Computed values

Ni5Pt2 [C2/m], (001) surface by r2SCAN → surface energy 2.3 J/m²
Ba2LaNb5O15 [P4/mbm], (101) face by r2SCAN → surface energy 1.1 J/m²
Y2ZrBi2Se [P63/mmc], (10-13) surface by r2SCAN → surface energy 0.9 J/m²
monoclinic B3Ni4, (11-2) face, no spin by r2SCAN → surface energy 2.1 J/m²